Computed values

At the r²SCAN+rVV10 level, the reaction La-O + H2 → La-H + H-O of one molecule with one La-O bond in amorphous LaAlO3 network (single 2.4 Å bond chosen for a low TS, attacked La in LaO_7 coordination, leaving O in OAl_1La_2 coordination with angles of 102° and 125° to the bond, in the product) (remark: a learned potential made the glass; other bonds change too) shows a d(La–O) between the attacked and leaving atoms of 3.78 angstrom, a d(La–H) between the attacked atom and the attacking atom from the molecule of 2.35 angstrom, an attacking hydrogen–transferred hydrogen separation of 1.35 angstrom and a distance between the leaving O and the transferred H of 1.02 angstrom.